Simulation summary

According to RPBE//rev-vdW-DF2, the conversion of one adsorbed C2H4 to 2 adsorbed CH2 species on Ru/Si-terminated, (110)-oriented RuSi with the CsCl crystal structure (remark: not checked against measurements) has an energy of reaction with all species adsorbed separately of 1.53 eV.